Calculated properties

PBEsol predicts that a single Mo adatom on Ru(0001) with Pt in a quarter of its top layer (remark: the same calculation in r2SCAN+rVV10 missed its lab check on metal adatoms; the added element's arrangement is assumed) has an E_ads (vs. isolated atom, negative = bound) of -6.006 eV.
r2SCAN+rVV10 gives a single Mo adatom on W(110) with Zr in a quarter of its top layer (remark: this method missed its lab check on metal adatoms; the added element's arrangement is assumed) an E_ads (vs. isolated atom, negative = bound) of -5.235 eV.
r2SCAN+rVV10 predicts that Rh_1 on Cu(110) (remark: this method missed its lab check on metal adatoms) has an E_ads (vs. isolated atom, negative = bound) of -4.606 eV.
PBEsol gives a single Mo adatom on one layer of pseudomorphic Ru on Mo(110) (remark: the same calculation in r2SCAN+rVV10 missed its lab check on metal adatoms; the added element's arrangement is assumed) an E_ads (vs. isolated atom, negative = bound) of -6.247 eV.